Simulation summary

## Ca3GeS4 [Pmm2]
hybrid DFT (HSE06) results
computed bandgap energy: 1.63 eV